Simulation summary

| crystal | case | theory | TS distance between the O and Ge atoms that become bonded [angstrom] | TS distance between the H and Ge atoms that become bonded [angstrom] | R(O-H) in the transition-state geometry, bond broken [angstrom] | lower bound on the imaginary mode frequency at the first-order saddle point [cm⁻¹] |
|---|---|---|---|---|---|---|
| clean Si(001)-2×1 | reaction H2O(g) → OH* + H* (dissociative adsorption) at the two atoms of one dimer (bare Ge and bare Ge), 2.36 nm² cell | r2SCAN+rVV10 | 1.94 | 1.76 | 1.40 | 1235 |